First-principles data

When Gd2HfO5 (C2/c) is calculated with r2SCAN, the m_h* at 10° from [101] is 2.2 mₑ, the hole effective mass along the b axis is 2.7 mₑ and the m_h* at 17° from [10−1] is 3.1 mₑ.

We ran r2SCAN+rVV10 on Sr2SnSbAs (P21/m, No. 11) and found that its hole effective mass along the b axis is 1.1 mₑ, its hole mass 14° off the a-axis is 2.6 mₑ and its hole effective mass at 14° from the c* axis is 3.1 mₑ.

We ran r2SCAN on Ca3Ti2O7 (Pbcn, No. 60) and found that its hole effective mass along the b axis is 4.6 mₑ and its hole effective mass along the c axis is 4.9 mₑ.

When Sr14Sn3P12 (R3, No. 146) is calculated with r2SCAN+rVV10, the hole effective mass in the ab plane is 8.2 mₑ and the hole effective mass along the c axis is 2.5 mₑ.

We ran r2SCAN on AgVO3 (P21/m) and found that its hole effective mass along the b axis is 1.6 mₑ, its m_h* at 13° from [10−1] is 3.3 mₑ and its m_h* at 12° from [101] is 7.3 mₑ.

When BaZn2Hf2O7 (I4/mmm, No. 139) is calculated with r2SCAN, the hole effective mass in the ab plane is 0.87 mₑ and the hole effective mass along the c axis is 20 mₑ.

We ran r2SCAN+rVV10 on CsKBr2F2 (I4mm, No. 107) and found that its hole effective mass in the ab plane is 1.5 mₑ.

We ran r2SCAN+rVV10 on Ba2LaAg5Se6 (C2/m, No. 12) and found that its hole effective mass along the b axis is 0.42 mₑ, its m_h* at 4° from [10−1] is 1.5 mₑ and its m_h* at 9° from [101] is 2.3 mₑ.

When Ba2Zn2As3 (C2/m, No. 12) is calculated with r2SCAN+rVV10, the hole effective mass along the b axis is 0.22 mₑ, the hole effective mass at 10° from the c* axis is 0.53 mₑ and the hole mass 10° off the a-axis is 9.9 mₑ.

When Li2PbGeSe2S2 (C2) is calculated with r2SCAN, the hole mass 13° off the a-axis is 0.47 mₑ, the hole effective mass along the b axis is 0.62 mₑ and the hole effective mass at 13° from the c* axis is 1.5 mₑ.

When Na2SrCeTe4 (P2/m, No. 10) is calculated with r2SCAN+rVV10, the m_h* at 2° from [101] is 0.83 mₑ, the hole effective mass along the b axis is 2.2 mₑ and the m_h* at 3° from [10−1] is 3.7 mₑ.

When LiNiGeO4 (Imma, No. 74) is calculated with r2SCAN+U, the hole effective mass along the c axis is 1.3 mₑ, the hole effective mass along the b axis is 2.9 mₑ and the m*_h,a is 3.1 mₑ.